Calculated properties

Formula	Space group	System	Method	Remark	Result
cubic FeLaF$_6$	Fm$\bar{3}$m, cubic	-	CAM-B3LYP	-	atomic volume 19.5 A^3/atom
monoclinic Au$_2$GaScO$_6$	P2/m, monoclinic	-	DFT-PBEsol	-	atomic volume 12.1 A^3/atom
monoclinic SnCaAs$_2$O$_8$	C2/m, monoclinic	-	DFT-PBEsol	-	calculated minimum vertical band gap 2.480 eV
orthorhombic Pb$_2$BaF$_6$	Immm, orthorhombic	at 2.5 GPa	DFT (r2SCAN)	-	static dielectric constant κ 20.1
rhombohedral CuAuBa$_2$	R3m, rhombohedral	+1.2% uniaxial strain along [1-100]	HSEsol	-	atomic volume 37.5 A^3/atom
monoclinic SnCd$_2$K$_2$Te$_4$	C2/m, monoclinic	-	DFT-PBEsol	without LO-TO splitting	top zone-centre optical mode 162 cm⁻¹
BiSeBr	P21/m	+2.25% shear strain between [010] and [100]	HSE06+D3	-	avg. NN distance r$_{NN}$ 2.888 angstrom; minimum first-shell distance around Br 3.059 angstrom; maximum first-shell bond length around bromine 3.102 angstrom
Sc4LiMg	P-1	-	mBEEF	doubtful: it includes the strain energy of another functional's geometry	ΔE$_f$ 0.02 eV/atom